Computed values

Calculations on MnLa3Br3 (Pm-3m) (↑↓↑↓ spin stacking of (001) planes) with PBE yield a N(E) within ~0.4 eV of EF of 0.898 states/eV per atom, a largest single-site spin moment (m_max) of 3.061 Bohr magnetons and a total energy relative to the ferromagnetically initialized calculation of -91.52 meV per Mn atom. Calculations on Pt3SnSe8 (C2/m) (-1% (100) biaxial strain) with GFN1-xTB (tight binding) yield a N(E) within ~0.4 eV of EF of 0.283 states/eV per atom. With PBEsol, we obtain for β-Ag2Te (P21/c) (+1.6% biaxial strain in the (010) plane, other dimensions held) (remark: doubtful) a N(E) within ~0.4 eV of EF of 0.092 states/eV per atom. With PBE, we obtain for dinickel germanide (Pnma) a N(E) within ~0.4 eV of EF of 0.493 states/eV per atom. With vdW-DF, we obtain for Ta4Co6RuCu (Cm) a N(E) within ~0.4 eV of EF of 1.288 states/eV per atom, an electron spin polarization in an energy window around EF of -6.01 % and a largest single-site spin moment (m_max) of 0.745 Bohr magnetons. With PBE, we obtain for Cu2Ca3O4Cl2 (I4/mmm) a N(E) within ~0.4 eV of EF of 0.147 states/eV per atom. Calculations on TaHfC2 (Cm) (-1% (001) biaxial strain) with PBE yield a N(E) within ~0.4 eV of EF of 0.257 states/eV per atom, a strain-induced change in total energy of 4.935 meV atom⁻¹ and an average of the two in-plane principal stresses (tension taken as positive) of -6.778 GPa. With PBEsol, we obtain for LiZn2O3 (C2/c) (-2.4% uniaxial strain along [010], other dimensions held) (remark: doubtful) a N(E) within ~0.4 eV of EF of 0.562 states/eV per atom.